First-principles data

Crystal	Symmetry	Functional	Magnetization M [μ_B/atom]
In₂ZnZr	P4/mmm	r²SCAN	0.00
InPd₃	P4/mmm	LDA	0.00